Calculated properties

| Formula | Space group | Method | DOS near E<sub>F</sub> (about ±0.4 eV) [states/eV per atom] |
|---|---|---|---|
| TaMoS<sub>3</sub>Te | Pm | rVV10 | 0.379 |